β-Si₃N₄, phosphorus–hydrogen complex (P_Si–Hᵢ), total spin moment of 0 μB in the 0 charge state and 1 μB in the -1 charge state; HISS (remark: it has rearranged away from the named sites; one charge is never the lowest (negative U); from an extrapolated curve; such barriers missed their lab check, and real ones can be far lower); ΔEb for electron capture, q = 0 (classical, from potential energy curves along the configuration coordinate): 0.04 eV; non-radiative electron-capture barrier by Marcus theory, starting from charge state 0: 0.04 eV; Marcus activation energy for hole capture by the defect in charge state -1: 0.99 eV
monoclinic HfO2 in P21/c, Cu on Hf's site, net spin 2 μB at charge -1 and 1 μB at charge -2, in a metastable form at charge -1; HISS (remark: the host also self-traps holes; from an extrapolated curve; such barriers missed their lab check, and real ones can be far lower); classical barrier to hole trapping by the defect in charge state -2, from configuration-coordinate curves: 0.04 eV
InGaZnO4 in P2/m, vacancy of O next to a vacancy of O, with its cations ordered, on the O site with 1 Ga + 3 In neighbours at a mean 2.15 Å and the O site with 1 Ga + 3 In neighbours at a mean 2.15 Å, net spin 1 μB at charge +3 and 0 μB at charge +2; r²SCAN (remark: one charge is never the lowest (negative U); such barriers missed their lab check, and real ones can be far lower); ΔEb for electron capture, q = +3 (classical, from potential energy curves along the configuration coordinate): 0.09 eV; non-radiative electron-capture barrier by Marcus theory, starting from charge state +3: 0.05 eV; classical barrier to hole trapping by the defect in charge state +2, from configuration-coordinate curves: 0.02 eV; Marcus activation energy for hole capture by the defect in charge state +2: 0.01 eV
4H-SiC, magnesium–vacancy complex (Mg_Si–v_C), hk pair with h on the C sublattice and k on the Si sublattice, net magnetic moment 0 μB when the charge is 0 and 1 μB when it is -1; DD-r2SCAN (remark: from an extrapolated curve; such barriers missed their lab check, and real ones can be far lower); ΔEb for electron capture, q = 0 (classical, from potential energy curves along the configuration coordinate): 0.33 eV